First-principles data

Compound; Symmetry; Theory; Result
lithium manganese tantalum sulfide (LiMnTaS3); No. 156; r2SCAN; bulk modulus 78 GPa
niobium chromium manganese carbide (Nb3CrMn2C); No. 227; r2SCAN; average volume per atom 14.2 Å^3/atom
scandium nickel indium silicide (Sc4Ni2In3Si); No. 38; r2SCAN; average volume per atom 19.0 Å^3/atom
calcium zinc fluoride (CaZn2F6); No. 162; AFQMC on cohesion (against r2SCAN); change in cohesive energy on going from DFT to auxiliary-field QMC -0.07 eV/atom